Calculated properties

Fe2CoPd in P4/mmm, (110) facet, 5.7 Å thin film by revPBE => density of states within about 0.2 eV of the Fermi level 0.651 states/eV per atom, largest spin moment on one atom 3.035 μB
CuInF4 in C2/m, (100) facet, 10.3 Å thin film by DFT-PBEsol => surface energy 0.70 J/m²
L10 NiPd in P4/mmm by PET-OMat-S (machine-learned potential) => volume 13.2 Å³ per atom
AgTaO3 in R-3c, (11-20) surface, 10.9 Å film by DFT (LDA) => electron affinity 4.26 eV
rock-salt PbTe, (001) facet, 19.7 Å thin film by DFT-HSE06 => ionization potential 5.05 eV [expt.: PbTe (Fm-3m): ionisation energy 5 eV (photoemission threshold)]
Cs2Se3 in Cmc21, (100) facet, 4.1 Å thin film by DFT-PBE => surface energy 0.18 J/m²
K5BaSrSb3 in I-4m2 by PBE+D4 => energy of formation -0.52 eV per atom
CaMnSi in P4/nmm, neutral Ca vacancy, 24-atom cell by vdW-DF2 => density of states within about 0.4 eV of the Fermi level 0.773 states/eV per atom, spin polarisation near the Fermi level -21.90 %, net spin moment of the cell 15.13 μB, largest spin moment on one atom 2.126 μB
Cd2MgSe3 in I-4m2, (100) surface, 10.7 Å film by DFT-r2SCAN (remark: doubtful: it includes the strain energy of another functional's geometry) => surface energy 0.43 J/m²
MnFeNi2Pt4 in I4/mmm by DFT-PBE => net moment 1.18 μB per atom
TaNbN2 in Cm, neutral Nb vacancy (6-fold site), 24-atom cell by DFT-r2SCAN => density of states within about 0.4 eV of the Fermi level 0.233 states/eV per atom
zinc-blende AlP in F-43m, (110) surface, 9.7 Å film by DFT-PBE (remark: doubtful: it includes the strain energy of another functional's geometry) => surface energy 0.91 J/m²
CaBaZr2O6 in P4/mmm by r2SCANh => calculated band gap 4.63 eV
GaSc2Al3N6 in Amm2, C at the N position (C_N) (site 4 of 6), 1 out of 12 by DFT-PBEsol => substitution energy 4.13 eV
TaWN2 in P3m1, neutral vacancy on the W sublattice (V_W), (0001) biaxial strain ε = -1.2%, 36-atom cell, relative to the pure elements by SevenNet-0 (machine-learned potential) => defect formation energy -0.04 eV
BN in P-6m2, two-dimensional crystal, 1-layer by DFT-HSE06 => electron affinity 1.00 eV [expt.: BN (cubic, F-43m): electron affinity -0.3 eV]